Computed values

Within r2SCAN+rVV10, Na2PbCdTe4 (I-4) is found to have an energy of formation of -0.53 eV per atom.
HfTiPd$_2$ (#11) was studied in r²SCAN, where its energy of formation equals -0.59 eV per atom.
Sc4O (Cmce) was studied in r²SCAN, where its energy of formation equals -1.27 eV per atom.
Within r2SCAN+rVV10, K$_3$Ce$_3$MgS$_8$ (#166) is found to have an energy of formation of -1.90 eV per atom.